{"compound": "two-HF pathway for Si–N cleavage of the silicon nitride model cluster Si(NHSiH3)(NH2)2-NH2 in water", "system": "reactants plus 3 explicit H2O, preformed etchant complex conc. 1 M, associative mechanism", "method": "PBE0-D3(BJ)/SMD//B3LYP-D4", "remark": "this method missed its lab check", "free energy of the product complex with respect to the isolated reactants at 25 °C [kJ mol⁻¹]": -123.0}
{"compound": "the aqueous cleavage of the Si-Ge bond of Si(OH)2F-GeH3 (a cluster model of SiGe) by water", "system": "3 further explicit waters, in pure water, associative path", "method": "PBE0-D3(BJ)/SMD//B3LYP-D4", "remark": "this method missed its lab check", "free energy of the product complex with respect to the isolated reactants at 25 °C [kJ mol⁻¹]": -80.2}
{"compound": "breaking of the Ge-O bond in a cluster model of GeO2, Ge(OH)3-OGe(OH)3, on reaction with HF in the aqueous phase", "system": "associative pathway, 6 additional explicit waters, etchant concentration 1 mol/L", "method": "ωB97M-V/SMD//B3LYP-D4", "remark": "this method missed its lab check", "free energy of the product complex with respect to the isolated reactants at 25 °C [kJ mol⁻¹]": 11.3}
{"compound": "the aqueous cleavage of the Hf-O bond of Hf(OH)3-OHf(OH)3 (a cluster model of HfO2) by F⁻", "system": "2 further explicit waters, etchant at 1 mol/L, a path on which the metal first binds the new group", "method": "r2SCAN-D4/SMD//B3LYP-D4", "remark": "this method missed its lab check; includes the metal's uptake of water; the metal may hold too few waters; forms with a further bridge, which can be much lower, were left out", "free energy of the product complex with respect to the isolated reactants at 25 °C [kJ mol⁻¹]": -66.6}
{"compound": "aqueous Si–N bond breaking in Si(NHSiH3)2(NH2)–NH2 (model cluster for silicon nitride) by the HO2⁻ ion without breaking its O–O bond", "system": "associative pathway, 3 additional explicit waters, etchant concentration 1 mol/L", "method": "r2SCAN-D4/SMD//B3LYP-D4", "remark": "this method missed its lab check", "free energy of the product complex with respect to the isolated reactants at 25 °C [kJ mol⁻¹]": -49.9}
{"compound": "aqueous reaction Si(OH)2F-NHSiH3 + F⁻ + NH4⁺ (Si–N cleavage, silicon nitride cluster model)", "system": "reactants plus 3 explicit H2O, preformed etchant complex conc. 1 M, associative mechanism", "method": "r2SCAN-D4/SMD//B3LYP-D4", "remark": "this method missed its lab check", "free energy of the product complex with respect to the isolated reactants at 25 °C [kJ mol⁻¹]": -31.3}
{"compound": "the aqueous cleavage of the Ge-Ge bond of Ge(OH)3-GeH3 (a cluster model of germanium) by HF2⁻ with NH4⁺", "system": "3 further explicit waters, etchant at 1 mol/L, its parts already together, associative path", "method": "r2SCAN-D4/SMD//B3LYP-D4", "remark": "this method missed its lab check", "free energy of the product complex with respect to the isolated reactants at 25 °C [kJ mol⁻¹]": -11.0}
{"compound": "aqueous cleavage of the Si-Si bond of SiH(NH2)2-SiH3 (a cluster model of silicon-rich nitride) by F⁻", "system": "associative pathway, 3 additional explicit waters, etchant concentration 1 mol/L", "method": "LC-ωPBE-D3(BJ)/SMD//B3LYP-D4", "remark": "this method missed its lab check", "free energy of the product complex with respect to the isolated reactants at 25 °C [kJ mol⁻¹]": -64.7}
{"compound": "aqueous Sn-O scission with HF2⁻ as the etching species (Sn(OH)3-OSn(OH)3 cluster for SnO2)", "system": "explicit solvation by 2 further H2O, 1 mol dm⁻³ etchant, mechanism in which the metal first coordinates the new ligand", "method": "PBE0-D3(BJ)/SMD//B3LYP-D4", "remark": "this method missed its lab check; includes the metal's uptake of water; the metal may hold too few waters; forms with a further bridge, which can be much lower, were left out", "free energy of the product complex with respect to the isolated reactants at 25 °C [kJ mol⁻¹]": -86.9}
{"compound": "cleavage of the Si–Si bond in the Si cluster model Si(SiH3)(OH)2-SiH3 by aqueous HF2⁻", "system": "associative pathway, 6 additional explicit waters, etchant concentration 1 mol/L", "method": "ωB97M-V/C-PCM//B3LYP-D4", "remark": "this method missed its lab check", "free energy of the product complex with respect to the isolated reactants at 25 °C [kJ mol⁻¹]": -108.0}
{"compound": "the aqueous cleavage of the Mo-O bond of MoO2(OH)-OMoO2OH (a cluster model of MoO3) by H3PO4", "system": "no further explicit waters, etchant at 1 mol/L, a path on which the metal first binds the new group", "method": "PBE0-D3(BJ)/SMD//B3LYP-D4", "remark": "this method missed its lab check; includes the metal's uptake of water; the metal may hold too few waters; forms with a further bridge, which can be much lower, were left out", "free energy of the product complex with respect to the isolated reactants at 25 °C [kJ mol⁻¹]": 2.8}
{"compound": "aqueous Nb-O scission with OH⁻ as the etching species (NbO(OH)2-ONbO(OH)2 cluster for Nb2O5)", "system": "3 additional explicit water molecules, 1 M etchant, hydrolysis", "method": "LC-ωPBE-D3(BJ)/SMD//B3LYP-D4", "remark": "this method missed its lab check; includes the metal's uptake of water; the metal may hold too few waters; forms with a further bridge, which can be much lower, were left out", "free energy of the product complex with respect to the isolated reactants at 25 °C [kJ mol⁻¹]": -48.6}
{"compound": "F⁻ attack on the germanium model cluster Ge(GeH3)(OH)2-GeH3 with Ge–Ge bond rupture in aqueous solution", "system": "associative pathway, 6 additional explicit waters, etchant concentration 1 mol/L", "method": "r2SCAN-D4/SMD//B3LYP-D4", "remark": "this method missed its lab check", "free energy of the product complex with respect to the isolated reactants at 25 °C [kJ mol⁻¹]": 29.2}
{"compound": "the aqueous cleavage of the Sn-O bond of Sn(OH)2F-OSn(OH)3 (a cluster model of SnO2) by H2O2 (keeping its O-O bond)", "system": "3 further explicit waters, etchant at 1 mol/L, a path on which the metal first binds the new group", "method": "ωB97M-V/SMD//B3LYP-D4", "remark": "this method missed its lab check; includes the metal's uptake of water; the metal may hold too few waters; forms with a further bridge, which can be much lower, were left out", "free energy of the product complex with respect to the isolated reactants at 25 °C [kJ mol⁻¹]": -64.2}
{"compound": "aqueous cleavage of the Si-O bond of Si(OSiH3)2(O⁻)-OSiH3 (a cluster model of SiO2 in an alkali) by water (helped by H3PO4)", "system": "associative pathway, 3 additional explicit waters, etchant concentration 1 mol/L", "method": "r2SCAN-D4/SMD//B3LYP-D4", "remark": "this method missed its lab check", "free energy of the product complex with respect to the isolated reactants at 25 °C [kJ mol⁻¹]": -43.2}
{"compound": "Si-O hydrolysis step in acidic wet etching of low-k OSG (modeled by the Si(CH3)3-OH cluster) with aqueous H3O⁺", "system": "extra explicit H2O: 3, etchant: 1 mol/L, pathway: direct, no adduct", "method": "DLPNO-CCSD(T)/CBS//B3LYP-D4 plus ωB97M-V/SMD solvation", "remark": "this method missed its lab check; a structure keeps a stray imaginary mode; probably too high, as the hydronium must stay beside the bond", "free energy of the product complex with respect to the isolated reactants at 25 °C [kJ mol⁻¹]": 29.1}
{"compound": "breaking of the Sc-O bond in a cluster model of Sc2O3, Sc(OH)F(H2O)-OSc(OH)2(H2O), on reaction with H3PO4 in the aqueous phase", "system": "explicit solvation by 3 further H2O, 1 mol dm⁻³ etchant, mechanism in which the metal first coordinates the new ligand", "method": "ωB97M-V/C-PCM//B3LYP-D4", "remark": "this method missed its lab check; includes the metal's uptake of water; the metal may hold too few waters; forms with a further bridge, which can be much lower, were left out", "free energy of the product complex with respect to the isolated reactants at 25 °C [kJ mol⁻¹]": -127.4}
{"compound": "reaction of the Ga2O3 model cluster Ga(OH)2(H2O)-OGa(OH)2(H2O) with two molecules of HF in water that breaks the Ga–O bond", "system": "microsolvated by 3 additional H2O, c(preassociated etchant) = 1 mol/L, entering ligand first adds to the metal center", "method": "ωB97M-V/C-PCM//B3LYP-D4", "remark": "this method missed its lab check; includes the metal's uptake of water; the metal may hold too few waters; forms with a further bridge, which can be much lower, were left out", "free energy of the product complex with respect to the isolated reactants at 25 °C [kJ mol⁻¹]": -59.8}
{"compound": "aqueous cleavage of the Sn-O bond of Sn(CH3)(OH)2-OSn(OH)2CH3 (a cluster model of a tin-oxo resist) by H2O2 (keeping its O-O bond)", "system": "explicit solvation by 3 further H2O, 1 mol dm⁻³ etchant, mechanism in which the metal first coordinates the new ligand", "method": "r2SCAN-D4/SMD//B3LYP-D4", "remark": "this method missed its lab check; includes the metal's uptake of water; the metal may hold too few waters; forms with a further bridge, which can be much lower, were left out", "free energy of the product complex with respect to the isolated reactants at 25 °C [kJ mol⁻¹]": -17.8}
{"compound": "rupture of the Si-O bond of SiF2-O in cyclic SiF2O(SiH2O)4 by H3PO4 in water, SiF2O(SiH2O)4 serving as a cluster model of SiO2", "system": "associative pathway, 3 additional explicit waters, etchant concentration 1 mol/L", "method": "ωB97M-V/SMD//B3LYP-D4", "remark": "this method missed its lab check", "free energy of the product complex with respect to the isolated reactants at 25 °C [kJ mol⁻¹]": 36.5}
{"compound": "the aqueous cleavage of the Si-N bond of SiF3-NHSi(NH2)3 (a cluster model of silicon nitride) by H3PO4", "system": "3 further explicit waters, etchant at 1 mol/L, associative path", "method": "PBE0-D3(BJ)/SMD//B3LYP-D4", "remark": "this method missed its lab check", "free energy of the product complex with respect to the isolated reactants at 25 °C [kJ mol⁻¹]": -61.1}
{"compound": "Si–Si bond cleavage in the silicon cluster model SiH3-SiH3 by OH⁻ in aqueous solution", "system": "associative pathway, 6 additional explicit waters, etchant concentration 1 mol/L", "method": "DLPNO-CCSD(T)/CBS//B3LYP-D4 plus ωB97M-V/SMD solvation", "remark": "this method missed its lab check", "free energy of the product complex with respect to the isolated reactants at 25 °C [kJ mol⁻¹]": -78.7}
{"compound": "cleavage of the Si–Si bond in the Si cluster model Si(SiH3)2(OH)-SiH3 by aqueous OH⁻", "system": "associative pathway, 6 additional explicit waters, etchant concentration 1 mol/L", "method": "ωB97M-V/C-PCM//B3LYP-D4", "remark": "this method missed its lab check", "free energy of the product complex with respect to the isolated reactants at 25 °C [kJ mol⁻¹]": -97.6}
{"compound": "water attack on cluster-modeled SiO2 (Si(OSiH3)F2-OSiH3) with Si-O bond rupture in aqueous solution", "system": "associative pathway in pure water, 2 extra explicit H2O", "method": "LC-ωPBE-D3(BJ)/SMD//B3LYP-D4", "remark": "this method missed its lab check", "free energy of the product complex with respect to the isolated reactants at 25 °C [kJ mol⁻¹]": 31.6}